Co₂FeSe₄ (cobalt iron selenide) in C2/m by HSE06 → calculated smallest direct gap 0.74 eV